First-principles data

| formula | space group | theory | result |
|---|---|---|---|
| AlC2Mo2Ti | P63/mmc | PBEsol | elastic stiffness coefficient c33 391.4 GPa; elastic stiffness coefficient c44 163.4 GPa; Poisson's ratio νH in the Hill approximation 0.248; vL (polycrystal) 7.905 km/s; polycrystalline transverse sound velocity 4.574 km/s; elastic-constant Debye temperature TD 662.5 K |
| Ta2V3Mo | R-3m | PBEsol | elastic stiffness coefficient c33 344.5 GPa; elastic stiffness coefficient c44 85.50 GPa; ħω_p (directional average) 3.467 eV; in-plane Drude plasma frequency 3.243 eV; c-axis unscreened plasma energy 3.875 eV; direction-averaged resistivity scaling figure of merit (ρ0λ) 19.49 10⁻¹⁶ Ω m² |
| AgRhTi4 | P4/mmm | PBEsol | elastic stiffness coefficient c33 173.4 GPa; elastic stiffness coefficient c44 89.57 GPa; ħω_p (directional average) 3.425 eV; in-plane Drude plasma frequency 3.662 eV; c-axis unscreened plasma energy 2.892 eV; direction-averaged resistivity scaling figure of merit (ρ0λ) 15.40 10⁻¹⁶ Ω m² |
| Au2HfZr3 | P4mm | PBEsol | elastic stiffness coefficient c33 167.1 GPa; elastic stiffness coefficient c44 73.61 GPa; Poisson's ratio νH in the Hill approximation 0.336; vL (polycrystal) 4.186 km/s; polycrystalline transverse sound velocity 2.079 km/s; elastic-constant Debye temperature TD 254.4 K |